{"compound": "Zn2Sn2AsP3", "space_group": "C2", "method": "DFT (r2SCAN)", "effective mass of the hole polaron [m_0]": 0.40}
{"compound": "BaSr2Te3", "space_group": "P-3m1", "method": "r²SCAN+rVV10 and r²SCAN", "effective mass of the hole polaron [m_0]": 0.84}
{"compound": "CdZnS2", "space_group": "Pmn21", "method": "DFT (r2SCAN)", "effective mass of the hole polaron [m_0]": 0.99}
{"compound": "CaMg2N2", "space_group": "P-3m1", "method": "DFT (r2SCAN)", "effective mass of the hole polaron [m_0]": 2.1}